First-principles data

[HSE06 hybrid DFT] 4H-CSi, (Be_Si + O_i) complex, 4H polytype, charge -1, spin 1/2, on the quasi-cubic site of Si, about Cs symmetry, nucleus: C with 1 O at 1.36 Å and 2 Si at 1.81 Å, with the most spin: carbon-13 contact hyperfine coupling = 76.3 MHz, b(¹³C) (where A∥ = a + 2b) = 67.7 MHz, Voronoi spin population of the atom = 0.679 electrons, local s-channel spin population (PAW-sphere projection) = 0.023 electrons, p-orbital spin population in the atom's PAW sphere = 0.361 electrons
[LAK on r²SCAN geometries] amorphous In-Ga-Zn oxide (In:Ga:Zn = 1:3:2), Ga atom (bonded to 4 O; 3.26 Å from the defect) at an O vacancy (charge 0; the missing O was bonded to 1 In and 2 Ga; nearest metals Ga at 1.8 Å, In at 1.8 Å, Ga at 2.8 Å, Ga at 3.3 Å and Zn at 3.3 Å) (remark: such values missed their lab check; a learned potential made the glass): ⁷¹Ga quadrupole coupling C_Q (eQV_zz/h) = 21.7 MHz
[r²SCAN molecular dynamics] AlN(0001) fully capped at the top Al atoms by NH2 (three in four) and NH3 (one in four), one impact of a neutral 50 eV Ar atom, perpendicular incidence, path missing H (0.5 Å above the top) by 0.88 Å and H (0.3 Å above the top) by 0.77 Å, slab temperature 0 K, depth origin at the host's highest atom, increasing downward (remark: one trajectory, not a mean): instantaneous projectile kinetic energy (t = 27.8 fs) = 8.87 eV, instantaneous projectile kinetic energy (t = 38 fs) = 6.57 eV, instantaneous projectile kinetic energy (t = 64.9 fs) = 1.96 eV, instantaneous projectile kinetic energy (t = 136.7 fs) = 2.86 eV, instantaneous projectile kinetic energy (t = 182.7 fs) = 3.96 eV, instantaneous projectile kinetic energy (t = 210.2 fs) = 4.05 eV
[r²SCAN+rVV10] unsupported (112) nanosheet comprising 8 cationic layers of t-HfO2 (P42/nmc), indexing cell: 3.6 × 3.6 × 5.2 Å, adsorbate: O (as peroxide), coverage per face: 1 O per 36 Å² cell (remark: not checked against measurements): layer-averaged cation Bader charge (cation layer 1 from the surface, mean of top and bottom) = 2.61 e, layer-averaged cation Bader charge (cation layer 2 from the surface, mean of top and bottom) = 2.64 e, layer-averaged cation Bader charge (cation layer 3 from the surface, mean of top and bottom) = 2.69 e, layer-averaged cation Bader charge (cation layer 4 from the surface, mean of top and bottom) = 2.67 e
[LAK + Landauer transport] Ti-doped Σ9 (114)[1-10] symmetric tilt grain boundary in fcc Ir, occupying Ir lattice sites, 0.8 solutes per nm² (remark: the same calculation in r2SCAN missed its lab check on pure metals' clean boundaries; a lower structure may exist; may not be converged): additional specific resistance due to the solute = 0.034 fΩ m², resistance-area product = 0.604 fΩ m², mean electron reflectivity = 54.9 %, Landauer conductance per unit cross-sectional area = 0.9083 ×10¹⁵ S/m²
[RPBE//rev-vdW-DF2] decomposition of surface-bound Mo(C6H6)2 to surface-bound Mo(C6H6) and C6H6 on silicon-terminated Mo5Si3(110) (remark: this method puts whole depositions too far uphill): ΔE_rxn (species adsorbed separately) = -1.19 eV
[transition-state theory on rev-vdW-DF2//r²SCAN+rVV10] β-Si3N4(0001) terminated with 6.0 NH2 and 6.0 NH groups per nm², reaction Ga-N-H* + BCl3 → Ga-N-BCl2* + HCl (next cycle's ligand exchange; following N-H* + GaMe3 → N-GaMe2* + CH4 and then N-GaMe2* + NH3 → N-GaMe(NH2)* + CH4 and then N-GaMe(NH2)* + NH3 → N-Ga(NH2)2* + CH4; the grafted Ga is bonded to one N and one NH2 of the surface), calculated in a cell of 1.50 square nanometers (remark: r2SCAN+rVV10 missed its lab check on barriers; the products lie above the transition state): log10 k for the surface reaction of the adsorbed reactant (k in s⁻¹, 100 °C) = 1.8, log10 k for the surface reaction of the adsorbed reactant (k in s⁻¹, 200 °C) = 4.2, log10 k for the surface reaction of the adsorbed reactant (k in s⁻¹, 300 °C) = 5.8, log10 k for the surface reaction of the adsorbed reactant (k in s⁻¹, 400 °C) = 6.9
[HSE06 on r²SCAN geometries] a-In-Ga-O (cation ratio In:Ga = 1:5), O atom (neighbours Ga at 1.85 Å (which has 4 O), Ga at 1.93 Å (5 O), Ga at 1.99 Å (4 O); 2.76 Å from the defect) at an O vacancy holding one H (charge 0; as H on metal; the missing O was bonded to 3 Ga; nearest metals Ga at 1.8 Å, Ga at 2.1 Å, Ga at 2.1 Å, In at 3.2 Å and Ga at 3.4 Å) (remark: a learned potential made the glass; it may ionize in a larger cell; this form is never the stable one in HSE06): l = 0 component of the spin population in the atom's PAW augmentation sphere = 0.009 electrons, p-orbital spin population in the atom's PAW sphere = 0.027 electrons
[LAK ΔSCF on r²SCAN geometries] a-InGaZnO (In:Ga:Zn = 5:1:6), In atom (with a share of the trapped electrons; neighbours O at 2.18, 2.18, 2.20, 2.20 and 2.47 Å; nearest metal In at 2.89 Å; 1.91 Å from the defect) at an O vacancy (charge 0; the missing O was bonded to 2 In and 2 Zn; nearest metals In at 1.6 Å, In at 1.9 Å, Zn at 2.3 Å, Zn at 2.7 Å and Zn at 2.9 Å) (remark: not checked against measurements; a learned potential made the glass): XPS chemical shift ΔEb of the In 3d level relative to its mean in the defect-free film = -0.15 eV
[HSE06 on r²SCAN geometries] a-Ga-Zn-O (cation ratio Ga:Zn = 1:2), O atom (bonded to 1 Ga and 3 Zn at 1.82 to 2.40 Å), defect-free, melt-quenched sample 4 (remark: such values missed their lab check; a learned potential made the glass): ¹⁷O quadrupolar coupling constant C_Q = 4.56 MHz
[ωB97M-V/SMD//B3LYP-D4] the fourth transition state in the aqueous cleavage of the Ge-Ge bond of Ge(OH)2F-GeH3 (a cluster model of germanium) by HF2⁻, 3 further explicit waters, etchant at 1 mol/L, associative path; at this point: H transfer: net atomic charge of the germanium centre from intrinsic atomic orbitals = 1.87 e, IAO charge on the leaving Ge = -0.20 e
[HSE06 on r²SCAN+rVV10 geometries] tetragonal (P42/nmc) HfO2 with Nd on 6.25% of the cation sites and compensating vacancies on 1.56% of the O sites, clamped to the polar phase's (111) plane at 0% biaxial strain, in its own lowest orientation, one quasi-random Hf30Nd2O63 cell (remark: not checked against measurements; the tetragonal cell is distorted, and is tetragonal only on average; 4f levels left out): theoretical bandgap energy (counting any defect levels) = 5.87 eV
[ωB97X-D3(BJ)] gas-phase ligand exchange PtH(CH3)2Cp + SiH4 → PtH2(CH3)Cp + SiH3CH3: ΔS‡(298 K, 1 bar) relative to separated reactants on the singlet surface = -165.9 J/(mol K), vibrational zero-point component of Δ‡H on the singlet PES referenced to the separated reactants = 6.2 kJ mol⁻¹
[r2SCAN meta-GGA] SiTi (Pnma, #62), brittle cleavage parallel to the (011) crystallographic plane, FeB prototype, lattice setting b < c < a, cleavage between planes spaced 0.62 Å, both surfaces ending in Si (remark: r2SCAN probably overstates the clean faces' magnetism): rigid decohesion energy at an opening of 1.05 Å = 2.751 J/m², rigid decohesion energy at an opening of 1.4 Å = 3.519 J/m², rigid decohesion energy at an opening of 1.9 Å = 4.077 J/m², rigid decohesion energy at an opening of 2.6 Å = 4.315 J/m², rigid decohesion energy at an opening of 3.6 Å = 4.445 J/m², ideal work of separation (rigid, fully separated) = 4.508 J/m²
[all-electron r²SCAN ΔSCF on r²SCAN+rVV10 geometries] gaseous isopropanol (iPrOH), C atom (bonded to 3 H and C; one of 2 alike), isolated molecule: shift in C 1s core ionisation energy relative to carbon attached to 4 H in CH4 gas = -0.29 eV
[HSE06 on r²SCAN+rVV10 geometries] layered hexagonal AlN co-doped with 16.7 cat% Zn and 16.7 cat% Hf, held flat, in-plane lattice fixed to that of wurtzite (0001) at 0% biaxial strain, one Al32Zn8Hf8N48 special quasirandom structure (remark: not checked against measurements): E_VBM − E_VBM(wurtzite film), aligned at the anions = 0.60 eV, anion-aligned CBM shift from the wurtzite film = -0.43 eV
[r2SCAN meta-GGA] CuAl2 (I4/mcm), Ru-O pair (Ru on Cu's site and interstitial O), θ phase structure, 96-site supercell, 3.19 Å apart, sharing 2 host neighbours, O beside 4 Al (remark: not checked against measurements; may not be converged with the k-mesh): E_bind (> 0 attractive, < 0 repulsive) = 0.008 eV
[HSE06 on r²SCAN geometries] F-43m BAs containing 5.7×10²⁰ cm⁻³ of Si_As defects (1.56% of As sites), neutral dopants arranged periodically, fixed undoped r2SCAN cell, without spin-orbit interaction (remark: this method missed its lab check): conductivity effective mass of the undoped host with the same number of holes in the rigid-band model = 0.334 m_0, unscreened plasma energy Ep for an equal density of holes in the frozen band structure of the undoped crystal = 1.53 eV
[G0W0@ωB97X-D3(BJ)//ωB97X-D3(BJ)] gaseous Ir(acac)2, name: bis(acetylacetonato)iridium (remark: not checked against measurements): ionisation energy of occupied level 1, counted from the highest, degenerate levels grouped = 7.0 eV, ionisation energy of occupied level 2, counted from the highest, degenerate levels grouped = 7.3 eV, ionisation energy of occupied level 3, counted from the highest, degenerate levels grouped = 7.3 eV, ionisation energy of occupied level 4, counted from the highest, degenerate levels grouped = 7.5 eV, ionisation energy of occupied level 5, counted from the highest, degenerate levels grouped = 7.6 eV, ionisation energy of occupied level 6, counted from the highest, degenerate levels grouped = 7.8 eV
[optB88-vdW//rev-vdW-DF2] chd adsorbed on Mo(110) precovered with 3.6 N(CH3)2 per nm², 1.12 nm² cell, chd: 1,3-cyclohexadiene (remark: the same calculation in rev-vdW-DF2 missed its lab check on clean surfaces; the layer rearranges into a higher form than its reference, and a lower one may exist): binding energy to the surface (negative if bound) = -1.09 eV, change in adsorption energy relative to the clean surface (positive = weaker binding) = 1.36 eV
[PBEsol ΔSCF on HSE06 geometries] amorphous HfO2 film on amorphous InGa3Zn2O8, added F atom (bonded to 1 Zn at 2.09 Å and 2 Hf at 2.19 to 2.52 Å; 0.2 Å into the amorphous HfO2 from the interface) at an O vacancy with added 2 F (charge 0; 1.4 Å into the amorphous HfO2 from the interface) in a stack (remark: atoms' shifts narrowly missed their lab check; one small model of the interface; includes a wider rearrangement of the stack): core-level F 1s binding energy (on a scale that puts the mean O 1s line of the amorphous HfO2 at 531 eV, calibrated to one measured line of each element) = 685.32 eV
[DD-PBE0 on r²SCAN geometries] an extra Co atom in amorphous In2O3, mean over cells' lowest sites (remark: not checked against measurements; a learned potential made the glass; charge or spin leaves the guest in some cells; an electronic state is unsure; a charge between them is left out, as it didn't stay on the guest): ε(-/3+) − Ev = 2.49 eV
[transition-state theory with Eckart tunneling on r²SCAN-D4//ωB97X-D3(BJ)] the gas-phase silylation Ti(CH3)Cl3 + SiH2Cl2 → Ti(SiHCl2)(CH3)Cl2 + HCl (remark: not checked against measurements): log₁₀[k∞(100 °C)/(cm³ molec⁻¹ s⁻¹)] = -40.4, log₁₀[k∞(200 °C)/(cm³ molec⁻¹ s⁻¹)] = -35.0, log₁₀[k∞(300 °C)/(cm³ molec⁻¹ s⁻¹)] = -31.5, log₁₀[k∞(400 °C)/(cm³ molec⁻¹ s⁻¹)] = -29.0
[r²SCAN+rVV10] hydroxylated wurtzite ZnO(0001) with a bridging OH density of 5.6 × 10¹⁴ cm⁻², C atom (in C2H5; bonded to 3 H and C) of reacted ZnEt2 (split into C2H5Zn (on O) and C2H5 (on Zn)), θ = 0.92 nm⁻² (remark: the slab has an unscreened polarization field; other products may be lower): shortest C–H bond length = 1.09 Å, distance from C to its farthest bonded H neighbor = 1.10 Å, carbon–carbon bond length = 1.53 Å, height z (z = 0 at the top heavy atom of the adsorbate-free surface) = 1.5 Å
[PBE0-D3(BJ)//ωB97X-D3(BJ)] gas-phase oxidative addition of NH3 to the iridium complex Ir(hfac)(CO)2, yielding IrH(hfac)(NH2)(CO)2, hfac: hexafluoroacetylacetonate (remark: the same calculation in ωB97M-V missed its lab check on transition metals' reaction enthalpies): 298 K reaction enthalpy = 49.0 kJ mol⁻¹
[PBEsol on rescaled r²SCAN geometries] CTi (Fm-3m, #225), V_C–I complex, I coordinated by 6 Ti and 12 C, vacancy formation energy included, I from HI releasing H2, removed C referenced to elemental C (remark: not checked against measurements; the small cell strains the trapped impurity, raising its energy): dissolution energy neglecting zero-point vibrations = 6.16 eV, heat of solution with the ZPE correction calculated in r2SCAN = 6.20 eV
[rev-vdW-DF2] bare α-Al2O3(1-102), ordered monolayer of the amine C10H6F17N (R-NH2 → RNH2*, R = 1H,1H,2H,2H-perfluorodecyl), 2.05 molecules per nm², 1 per cell (remark: this kind of calculation missed its lab check; such tilts were far too large): tilt angle of the tails relative to the surface normal = 60 °
[r2SCAN meta-GGA] a-InGaZnO (In:Ga:Zn = 1:2:1), Ga atom (bonded to 5 O; 3.61 Å from the defect) at an O vacancy (charge 0; the missing O was bonded to 1 In and 3 Ga; nearest metals Ga at 1.4 Å, In at 2.0 Å, Ga at 2.3 Å, Ga at 2.6 Å and Ga at 3.5 Å) (remark: such values missed their lab check; a learned potential made the glass): ⁷¹Ga quadrupole coupling C_Q (eQV_zz/h) = 6.9 MHz, quadrupolar asymmetry = 0.69
[DFT (PBEsol)] Si diffusion along the coincidence interface of Rh(111) with β-Si3N4(0001), matched at 25:3 surface cells, rotated by 30°, Si3N4 strained by 2% and 2% (remark: the same calculation in r2SCAN missed its lab check; an idealized interface): energy difference between substitutional Si and the most stable state of Si there = 0.00 eV, excess energy of the Si_Rh–V_Rh defect complex over the most favorable Si state there = 0.92 eV, relative energy of the Si interstitial or interstitialcy, referenced to the most stable Si state there = 0.97 eV
[RPBE on rescaled r²SCAN geometries] single H atom inserted into amorphous Ru70Ta30, in one cell, at the most stable site, with nearby atoms Ru 1.87, Ru 2.07, Ru 2.08, Ru 2.09, Ta 2.23, Ta 2.68 Å away, without zero-point energy (remark: the same calculation in r2SCAN missed its lab check on diffusion barriers; a learned potential made the glass): lowest site solution energy per atom referenced to gaseous H2 = -0.12 eV
[ωB97M-V/SMD//B3LYP-D4] hydrolysis of the Si–N bond in the silicon nitride cluster model Si(NH2)2(OH)-NHSiH3 by water in aqueous solution, 6 additional explicit water molecules, pure water, associative mechanism (remark: this method missed its lab check): relative free energy ΔG of the adduct IM5 at 25 °C (separated reactants taken as zero) = 12.1 kJ mol⁻¹, Gibbs free energy change from the separated reactants to the product complex at 25 °C = -44.2 kJ mol⁻¹
[r²SCAN with half a core hole] a-Ga-Zn-O (cation ratio Ga:Zn = 2:1), O atom (neighbours Ga at 1.82 Å (which has 4 O), Zn at 1.87 Å (4 O), Zn at 1.93 Å (4 O)), defect-free, melt-quenched sample 7, broadened by 1 eV, energy scale aligned to the experimental peak of ZnO (remark: not checked against measurements; a learned potential made the glass): O K-edge absorption intensity at the top of peak 1 of 3 (as a cross section) = 1.27 Mb, O K-edge XAS intensity at the top of peak 2 of 3 (as a cross section) = 1.15 Mb, σ_abs at the 3rd of 3 O K-edge peaks = 0.61 Mb